Relaxed structures from a DFT study of interstitial Al at the C core of the Lomer edge dislocation in SiC (F-43m)

They can include metastable forms and reference structures, such as a clean host or a free molecule. Learned potentials proposed many of the starting structures, and made any amorphous part.

The defect in the dipole's cell (AlC280Si280, net moment 1 μB), relaxed in r2SCAN:
561
Lattice="15.3561 -15.482 -1.5404 15.3562 15.482 1.5401 0 0 12.3218" pbc="T T T"
Si 15.32 -13.816 0.003
C 16.968 -12.724 0.001
C 13.92 -12.647 0.003
Si 15.752 -9.393 0.001
Si 18.83 -9.446 0.001
Si 12.743 -9.311 0.003
Si 9.73 -9.197 0.004
C 20.432 -8.361 0.001
C 14.28 -8.261 0.001
C 17.317 -8.305 0
C 8.186 -8.193 0.001
C 11.272 -8.205 0.002
Si 6.648 -5.157 0.001
Si 9.729 -5.157 0.001
Si 12.74 -5.067 0.001
Si 15.739 -4.986 0
Si 18.824 -4.953 -0.002
Si 21.956 -4.922 0.006
Si 25.127 -4.923 0.006
C 8.188 -4.176 0
C 5.176 -4.056 0
C 11.2 -4.057 0
C 14.171 -3.905 0
C 17.226 -3.86 0
C 20.357 -3.792 -0.003
C 26.733 -3.788 -0.002
C 23.546 -3.742 0.018
Si 7.04 -1.037 0
Si 9.341 -1.037 0
Si 4.177 -0.675 0.001
Si 12.205 -0.675 0
Si 1.126 -0.582 0.002
Si 15.254 -0.581 0.001
Si 18.339 -0.517 0.004
Si 28.748 -0.518 0.006
Si 21.436 -0.371 0.071
Si 25.64 -0.371 0.069
C 15.066 -14.903 1.541
Si 14.081 -11.558 1.543
Si 17.126 -11.631 1.541
C 18.759 -10.564 1.541
C 15.666 -10.487 1.541
C 12.678 -10.373 1.54
Si 8.187 -7.177 1.542
Si 11.275 -7.181 1.542
Si 14.292 -7.191 1.541
Si 17.329 -7.192 1.54
Si 20.434 -7.213 1.543
Si 23.543 -7.221 1.543
C 6.639 -6.174 1.541
C 9.735 -6.175 1.541
C 12.78 -6.117 1.541
C 15.792 -6.081 1.541
C 18.872 -6.076 1.539
C 21.986 -6.052 1.545
Si 8.189 -3.171 1.54
Si 5.251 -3.013 1.541
Si 11.129 -3.012 1.54
Si 14.047 -2.819 1.541
Si 17.099 -2.759 1.541
Si 20.244 -2.676 1.547
Si 26.841 -2.674 1.547
Si 23.537 -2.537 1.54
C 6.772 -2.047 1.54
C 9.606 -2.048 1.54
C 3.928 -1.757 1.541
C 12.451 -1.758 1.54
C 15.472 -1.669 1.541
C 18.566 -1.612 1.54
C 28.525 -1.609 1.541
Si 6.237 1.435 1.541
Si 10.147 1.434 1.541
Si 3.05 1.599 1.541
Si 13.33 1.598 1.541
Si 16.411 1.664 1.543
C 8.185 2.405 1.541
C 4.778 2.653 1.541
C 11.598 2.654 1.541
C 14.764 2.76 1.541
C 17.809 2.837 1.543
C 20.696 3.047 1.537
C 26.387 3.048 1.537
C 23.539 3.305 1.525
Si 6.622 5.937 1.541
Si 9.753 5.936 1.541
Si 12.901 6.035 1.541
Si 15.976 6.087 1.542
Si 18.984 6.169 1.544
Si 21.997 6.284 1.544
C 8.188 7.1 1.541
C 11.299 7.122 1.542
C 14.413 7.18 1.541
C 17.449 7.222 1.542
C 20.456 7.278 1.542
Si 18.993 10.414 1.541
Si 12.907 10.527 1.539
Si 15.995 10.494 1.541
C 14.509 11.625 1.54
C 17.562 11.578 1.541
C 21.768 -1.485 1.552
C 25.32 -1.482 1.552
Si 19.416 1.766 1.553
Si 27.666 1.771 1.554
Si 22.238 2.085 1.563
Si 24.841 2.091 1.563
Si 15.318 -13.816 3.081
C 16.968 -12.724 3.081
C 13.919 -12.648 3.081
Si 15.752 -9.393 3.081
Si 18.83 -9.445 3.081
Si 12.74 -9.315 3.081
Si 9.726 -9.206 3.08
C 20.432 -8.36 3.082
C 14.278 -8.263 3.081
C 17.317 -8.305 3.08
C 8.186 -8.195 3.081
C 11.268 -8.209 3.081
Si 6.649 -5.157 3.081
Si 9.728 -5.156 3.081
Si 12.739 -5.067 3.081
Si 15.737 -4.986 3.081
Si 18.822 -4.953 3.082
Si 21.965 -4.893 3.081
Si 25.118 -4.894 3.081
C 8.188 -4.175 3.081
C 5.177 -4.056 3.081
C 11.199 -4.057 3.081
C 14.169 -3.905 3.081
C 17.222 -3.861 3.08
C 20.343 -3.799 3.081
C 26.746 -3.795 3.081
C 23.545 -3.698 3.076
Si 7.04 -1.037 3.081
Si 9.341 -1.037 3.081
Si 4.178 -0.675 3.081
Si 12.204 -0.675 3.081
Si 1.126 -0.581 3.082
Si 15.254 -0.58 3.081
Si 18.35 -0.515 3.083
Si 28.737 -0.516 3.084
Si 21.535 -0.373 3.092
Si 25.545 -0.373 3.094
C 5.896 0.376 3.081
C 10.483 0.376 3.081
C 2.797 0.516 3.081
C 13.583 0.516 3.081
C 16.67 0.578 3.081
C 19.761 0.676 3.082
C 27.33 0.679 3.083
C 22.726 1.058 3.077
C 24.361 1.06 3.076
Si 8.188 3.573 3.081
Si 4.908 3.759 3.081
Si 11.469 3.759 3.081
Si 14.605 3.851 3.082
Si 17.646 3.923 3.084
Si 20.6 4.103 3.083
Si 26.482 4.106 3.084
Si 23.54 4.285 3.081
C 6.595 4.777 3.081
C 9.778 4.777 3.081
C 12.971 4.921 3.081
C 16.062 4.998 3.081
C 19.05 5.11 3.08
C 22.012 5.265 3.078
C 25.07 5.264 3.077
Si 11.297 8.268 3.083
Si 14.402 8.29 3.08
Si 17.439 8.29 3.082
Si 20.455 8.3 3.082
C 9.744 9.431 3.086
C 12.858 9.408 3.08
C 15.939 9.403 3.081
C 18.951 9.367 3.081
Si 14.636 12.724 3.082
Si 17.689 12.663 3.081
C 16.264 13.814 3.081
C 15.066 -14.903 4.621
Si 14.081 -11.558 4.619
Si 17.126 -11.631 4.621
C 18.759 -10.564 4.621
C 15.666 -10.487 4.621
C 12.678 -10.373 4.622
Si 8.187 -7.177 4.619
Si 11.274 -7.181 4.619
Si 14.292 -7.191 4.62
Si 17.329 -7.193 4.621
Si 20.436 -7.209 4.621
Si 23.543 -7.215 4.621
C 6.639 -6.174 4.62
C 9.735 -6.175 4.62
C 12.78 -6.117 4.62
C 15.791 -6.081 4.621
C 18.869 -6.079 4.621
C 21.989 -6.043 4.621
Si 8.189 -3.171 4.621
Si 5.251 -3.013 4.621
Si 11.129 -3.013 4.621
Si 14.047 -2.818 4.621
Si 17.099 -2.758 4.621
Si 20.25 -2.673 4.62
Si 26.834 -2.671 4.621
Si 23.538 -2.541 4.62
C 6.772 -2.047 4.621
C 9.606 -2.048 4.621
C 3.929 -1.757 4.621
C 12.45 -1.758 4.621
C 15.471 -1.669 4.621
C 18.565 -1.613 4.621
C 28.525 -1.61 4.621
C 21.771 -1.487 4.62
C 25.315 -1.484 4.62
Si 6.237 1.436 4.621
Si 10.146 1.434 4.621
Si 3.05 1.599 4.621
Si 13.33 1.598 4.621
Si 16.414 1.663 4.621
Si 19.423 1.76 4.621
Si 27.658 1.765 4.621
Si 22.245 2.082 4.62
Si 24.835 2.086 4.62
C 8.185 2.405 4.621
C 4.779 2.653 4.621
C 11.598 2.654 4.621
C 14.764 2.76 4.621
C 17.811 2.836 4.621
C 20.697 3.046 4.621
C 26.386 3.048 4.621
C 23.541 3.314 4.62
Si 6.623 5.939 4.622
Si 9.753 5.937 4.622
Si 12.901 6.036 4.622
Si 15.977 6.088 4.621
Si 18.987 6.165 4.621
Si 22.001 6.275 4.621
C 8.188 7.102 4.622
C 11.299 7.123 4.622
C 14.413 7.18 4.621
C 17.451 7.221 4.621
C 20.46 7.274 4.621
Si 18.994 10.414 4.621
Si 12.908 10.527 4.622
Si 15.996 10.494 4.621
C 14.512 11.624 4.621
C 17.564 11.579 4.621
Si 21.534 -0.373 6.148
Si 25.544 -0.373 6.148
Si 15.32 -13.816 6.159
C 16.968 -12.725 6.161
C 13.92 -12.647 6.16
Si 15.752 -9.393 6.161
Si 18.83 -9.445 6.161
Si 12.743 -9.311 6.158
Si 9.73 -9.197 6.157
C 20.432 -8.361 6.16
C 14.28 -8.261 6.16
C 17.317 -8.305 6.162
C 8.186 -8.192 6.16
C 11.272 -8.205 6.16
Si 6.648 -5.158 6.161
Si 9.728 -5.157 6.161
Si 12.739 -5.067 6.161
Si 15.737 -4.986 6.161
Si 18.822 -4.953 6.16
Si 21.965 -4.893 6.16
Si 25.118 -4.894 6.16
C 8.188 -4.176 6.161
C 5.177 -4.056 6.161
C 11.199 -4.057 6.161
C 14.169 -3.905 6.161
C 17.221 -3.861 6.161
C 20.343 -3.799 6.16
C 26.745 -3.796 6.16
C 23.544 -3.699 6.164
Si 7.04 -1.037 6.161
Si 9.341 -1.037 6.161
Si 4.178 -0.675 6.161
Si 12.204 -0.675 6.161
Si 1.126 -0.582 6.161
Si 15.254 -0.58 6.161
Si 18.35 -0.515 6.158
Si 28.736 -0.516 6.158
C 5.896 0.376 6.161
C 10.483 0.376 6.161
C 2.797 0.516 6.162
C 13.583 0.516 6.161
C 16.67 0.578 6.161
C 19.761 0.676 6.159
C 27.329 0.679 6.16
C 22.726 1.058 6.164
C 24.361 1.059 6.165
Si 8.188 3.573 6.161
Si 4.908 3.759 6.161
Si 11.469 3.759 6.161
Si 14.605 3.852 6.161
Si 17.646 3.923 6.158
Si 20.599 4.103 6.158
Si 26.482 4.106 6.158
Si 23.54 4.285 6.16
C 6.595 4.777 6.161
C 9.778 4.777 6.161
C 12.971 4.92 6.161
C 16.062 4.998 6.161
C 19.049 5.11 6.161
C 22.012 5.265 6.164
C 25.07 5.265 6.164
Si 11.294 8.273 6.161
Si 14.402 8.289 6.161
Si 17.439 8.29 6.16
Si 20.455 8.3 6.159
C 9.741 9.44 6.161
C 12.861 9.406 6.161
C 15.939 9.403 6.161
C 18.951 9.367 6.16
Si 14.635 12.724 6.161
Si 17.69 12.663 6.161
C 16.264 13.814 6.161
C 15.065 -14.903 7.702
Si 14.083 -11.558 7.7
Si 17.127 -11.631 7.701
C 18.759 -10.564 7.701
C 15.667 -10.487 7.702
C 12.684 -10.367 7.699
Si 8.187 -7.176 7.701
Si 11.276 -7.18 7.7
Si 14.293 -7.191 7.701
Si 17.329 -7.192 7.702
Si 20.434 -7.214 7.699
Si 23.543 -7.221 7.699
C 6.639 -6.174 7.701
C 9.735 -6.175 7.701
C 12.781 -6.116 7.701
C 15.793 -6.081 7.702
C 18.872 -6.076 7.702
C 21.986 -6.052 7.695
Si 8.189 -3.172 7.701
Si 5.251 -3.013 7.701
Si 11.129 -3.013 7.701
Si 14.047 -2.819 7.701
Si 17.099 -2.759 7.7
Si 20.244 -2.677 7.694
Si 26.84 -2.674 7.694
Si 23.537 -2.538 7.701
C 6.772 -2.047 7.701
C 9.606 -2.048 7.702
C 3.928 -1.757 7.702
C 12.451 -1.758 7.701
C 15.472 -1.669 7.701
C 18.566 -1.612 7.701
C 28.525 -1.61 7.701
C 21.768 -1.486 7.689
C 25.318 -1.483 7.689
Si 6.237 1.435 7.702
Si 10.147 1.434 7.701
Si 3.05 1.599 7.701
Si 13.331 1.598 7.701
Si 16.411 1.664 7.699
Si 19.416 1.766 7.688
Si 27.665 1.771 7.689
Si 22.237 2.085 7.678
Si 24.841 2.091 7.678
C 8.185 2.405 7.702
C 4.778 2.653 7.702
C 11.599 2.654 7.701
C 14.764 2.76 7.701
C 17.809 2.837 7.699
C 20.695 3.047 7.705
C 26.387 3.048 7.705
C 23.539 3.305 7.716
Si 6.623 5.938 7.701
Si 9.753 5.937 7.7
Si 12.901 6.036 7.701
Si 15.976 6.087 7.701
Si 18.984 6.169 7.698
Si 21.996 6.284 7.697
C 8.188 7.102 7.7
C 11.299 7.123 7.7
C 14.413 7.18 7.702
C 17.449 7.222 7.701
C 20.456 7.278 7.7
Si 18.994 10.414 7.701
Si 12.908 10.527 7.7
Si 15.996 10.494 7.701
C 14.512 11.624 7.702
C 17.564 11.578 7.701
Si 15.322 -13.816 9.242
C 16.968 -12.725 9.242
C 13.921 -12.648 9.242
Si 15.752 -9.393 9.242
Si 18.83 -9.446 9.241
Si 12.744 -9.31 9.242
Si 9.73 -9.196 9.241
C 20.432 -8.361 9.24
C 14.281 -8.261 9.242
C 17.317 -8.305 9.242
C 8.186 -8.193 9.242
C 11.272 -8.205 9.242
Si 6.648 -5.157 9.242
Si 9.728 -5.157 9.242
Si 12.74 -5.067 9.242
Si 15.738 -4.986 9.242
Si 18.824 -4.953 9.243
Si 21.956 -4.922 9.234
Si 25.127 -4.924 9.235
C 8.188 -4.176 9.242
C 5.176 -4.056 9.242
C 11.2 -4.057 9.242
C 14.171 -3.905 9.242
C 17.226 -3.86 9.242
C 20.357 -3.792 9.244
C 26.733 -3.788 9.244
C 23.545 -3.743 9.222
Si 7.04 -1.037 9.242
Si 9.341 -1.038 9.242
Si 4.177 -0.676 9.242
Si 12.205 -0.675 9.241
Si 1.126 -0.582 9.241
Si 15.254 -0.581 9.24
Si 18.338 -0.517 9.237
Si 28.747 -0.519 9.237
Si 21.436 -0.371 9.169
Si 25.639 -0.373 9.173
C 5.895 0.376 9.242
C 10.484 0.375 9.242
C 2.796 0.515 9.242
C 13.584 0.516 9.242
C 16.67 0.579 9.241
C 19.748 0.685 9.236
C 27.341 0.686 9.238
Si 8.188 3.573 9.241
Si 4.908 3.759 9.242
Si 11.469 3.759 9.241
Si 14.604 3.851 9.241
Si 17.644 3.923 9.239
Si 20.591 4.118 9.231
Si 26.49 4.121 9.231
Si 23.54 4.313 9.232
C 6.595 4.777 9.241
C 9.778 4.777 9.241
C 12.97 4.92 9.241
C 16.061 4.997 9.241
C 19.043 5.116 9.239
C 22.006 5.275 9.239
C 25.075 5.275 9.239
Si 11.296 8.268 9.239
Si 14.401 8.29 9.242
Si 17.438 8.29 9.241
Si 20.454 8.301 9.241
C 9.744 9.431 9.236
C 12.858 9.408 9.242
C 15.938 9.403 9.242
C 18.95 9.367 9.242
Si 14.636 12.724 9.24
Si 17.689 12.663 9.241
C 16.263 13.814 9.241
C 22.699 1.062 9.278
C 24.391 1.065 9.276
C 15.066 -14.902 10.782
Si 14.083 -11.558 10.785
Si 17.127 -11.631 10.783
C 18.759 -10.564 10.782
C 15.667 -10.487 10.782
C 12.685 -10.367 10.784
Si 8.187 -7.176 10.783
Si 11.276 -7.18 10.783
Si 14.293 -7.191 10.782
Si 17.329 -7.193 10.782
Si 20.433 -7.216 10.782
Si 23.543 -7.224 10.782
C 6.639 -6.174 10.782
C 9.735 -6.175 10.782
C 12.781 -6.116 10.782
C 15.793 -6.081 10.782
C 18.872 -6.078 10.782
C 21.986 -6.054 10.781
Si 8.19 -3.171 10.782
Si 5.249 -3.013 10.782
Si 11.131 -3.013 10.782
Si 14.051 -2.819 10.782
Si 17.106 -2.76 10.782
Si 20.243 -2.677 10.781
Si 23.537 -2.716 10.781
Si 26.839 -2.675 10.782
C 6.772 -2.047 10.782
C 9.607 -2.048 10.782
C 3.926 -1.757 10.782
C 12.454 -1.758 10.782
C 15.479 -1.669 10.782
C 18.582 -1.607 10.781
C 28.509 -1.605 10.782
C 21.826 -1.43 10.781
C 25.257 -1.426 10.781
Al 23.529 -0.192 10.78
Si 6.237 1.435 10.782
Si 10.147 1.433 10.782
Si 3.05 1.598 10.782
Si 13.33 1.598 10.782
Si 16.41 1.664 10.782
Si 19.41 1.767 10.782
Si 27.671 1.773 10.782
Si 22.217 2.169 10.781
Si 24.863 2.173 10.782
C 8.185 2.405 10.782
C 4.778 2.653 10.782
C 11.598 2.654 10.782
C 14.763 2.76 10.782
C 17.807 2.837 10.782
C 20.67 3.071 10.782
C 26.412 3.073 10.782
C 23.54 3.349 10.781
Si 6.622 5.937 10.781
Si 9.753 5.936 10.781
Si 12.901 6.035 10.782
Si 15.976 6.087 10.782
Si 18.983 6.169 10.782
Si 21.996 6.285 10.782
C 8.188 7.1 10.781
C 11.299 7.122 10.781
C 14.413 7.179 10.782
C 17.449 7.222 10.782
C 20.456 7.278 10.782
Si 18.993 10.414 10.782
Si 12.906 10.526 10.784
Si 15.994 10.494 10.782
C 14.508 11.625 10.782
C 17.562 11.579 10.782
C 5.896 0.376 12.322
C 10.484 0.376 12.322
C 2.796 0.516 12.323
C 13.584 0.516 12.322
C 16.67 0.579 12.322
C 19.749 0.685 12.327
C 27.342 0.687 12.327
C 22.7 1.062 12.284
C 24.392 1.065 12.287
Si 8.188 3.573 12.322
Si 4.908 3.759 12.323
Si 11.469 3.759 12.322
Si 14.604 3.851 12.323
Si 17.644 3.923 12.324
Si 20.591 4.118 12.332
Si 26.49 4.121 12.332
Si 23.54 4.313 12.331
C 6.595 4.777 12.322
C 9.778 4.776 12.322
C 12.97 4.92 12.322
C 16.061 4.997 12.323
C 19.043 5.115 12.324
C 22.006 5.275 12.324
C 25.075 5.275 12.324
Si 11.297 8.266 12.322
Si 14.402 8.289 12.322
Si 17.438 8.29 12.323
Si 20.454 8.301 12.323
C 9.744 9.429 12.322
C 12.859 9.406 12.322
C 15.938 9.403 12.322
C 18.95 9.367 12.322
Si 14.629 12.722 12.322
Si 17.686 12.662 12.322
C 16.257 13.814 12.322
